Simulation summary

A vacancy of In in bixbyite In2O3 (space group Ia-3) (on the In site with 6 O neighbours at a mean 2.19 Å, net spin 1 μB at charge 0 and 0 μB at charge -1) was studied in DD-r²SCAN (remark: one charge is never the lowest (negative U); the host also self-traps holes; such values missed their lab check), where its PL band width W(0 K) for hole capture by the -1 state equals 0.51 eV.
The B_Si–V_Si pair in 4H-silicon carbide (space group P6_3mc) (Si(h)–Si(h) pair, M = 2 μB (q = -1), M = 3 μB (q = -2), metastable at q = -1) was studied in HSE06 (remark: may be a broken-symmetry spin state; the spin is unsure; the pair isn't bound at some charges; such values missed their lab check), where its FWHM at 0 K of the luminescence from electron capture by a centre of charge -1 equals 0.32 eV and its PL band width W(0 K) for hole capture by the -2 state equals 0.32 eV.
Within DD-r²SCAN, an Al_Si center in alpha-quartz silica (space group P3_221) (total spin moment of 1 μB in the 0 charge state and 0 μB in the -1 charge state) (remark: such values missed their lab check) is found to have a FWHM at 0 K of the luminescence from electron capture by a centre of charge 0 of 0.79 eV.
A vacancy of Ga in InGaZnO4 (space group P2/m) (with its cations ordered, net spin 0 μB at charge -1 and 1 μB at charge -2, in a metastable form at charge -1) was studied in r²SCAN (remark: one charge is never the lowest (negative U); the same atoms are lower as another defect; a lower electronic state was found; less sure for a partly filled level; such values missed their lab check), where its FWHM at 0 K of the luminescence from electron capture by a centre of charge -1 equals 0.33 eV.
Within HSE06, a Sb_N center in β-silicon nitride (N site with 3 Si ligands, mean bond length 1.74 Å, net spin moment 0 μB when the charge is +4 and 1 μB when it is +3) (remark: it has rearranged away from the named sites; an unsure charge correction; such values missed their lab check) is found to have a FWHM at 0 K of the luminescence from electron capture by a centre of charge +4 of 0.49 eV.
The Pt_Si–H_i pair in diamond cubic silicon (space group Fd-3m) (total spin moment of 1 μB in the 0 charge state and 0 μB in the -1 charge state) was studied in HSE06 (remark: the spin is unsure; such values missed their lab check), where its PL band width W(0 K) for hole capture by the -1 state equals 0.10 eV.
Within r²SCAN, a V_O center in monoclinic zirconium dioxide (O site with 3 Zr ligands, mean bond length 2.09 Å, net spin moment 0 μB when the charge is +2 and 1 μB when it is +1) (remark: the host also self-traps holes; such values missed their lab check) is found to have a PL band width W(0 K) for hole capture by the +1 state of 0.52 eV.
Within DD-r²SCAN, an Au_Hf center in baddeleyite-type hafnia (total magnetization (μB): 0 for q = +1, 1 for q = 0, metastable minimum for q = 0) (remark: one charge is never the lowest (negative U); the host also self-traps holes; such values missed their lab check) is found to have a PL band width W(0 K) for hole capture by the 0 state of 0.56 eV.
Sc on Ga's site next to a vacancy of Ga in wurtzite GaN (space group P63mc) (net spin 2 μB at charge -1 and 1 μB at charge -2) was studied in HSE06 (remark: such values missed their lab check), where its PL band width W(0 K) for hole capture by the -2 state equals 0.37 eV.
Within r²SCAN, a Cd_Si center in zinc-blende SiGe (ordered-alloy cell, N↑ − N↓ equivalent to 2 μB with defect charge 0 and 1 μB with defect charge -1) (remark: the spin is unsure; less sure for a partly filled level; such values missed their lab check) is found to have a PL band width W(0 K) for hole capture by the -1 state of 0.06 eV.
A Ru_Ga center in zinc-blende gallium arsenide (total spin moment of 1 μB in the 0 charge state and 2 μB in the -1 charge state) was studied in r²SCAN (remark: the spin is unsure; such values missed their lab check), where its PL band width W(0 K) for hole capture by the -1 state equals 0.11 eV.
A V_N center in 2H-aluminum nitride (total spin moment of 1 μB in the 0 charge state and 0 μB in the -1 charge state) was studied in HISS (remark: the spin is unsure; such values missed their lab check), where its PL band width W(0 K) for hole capture by the -1 state equals 0.57 eV.